Calculated properties

We ran r2SCAN+rVV10 on the (110) surface of In2TeSe4 in I4/m and found that its surface formation energy is 0.36 J m-2.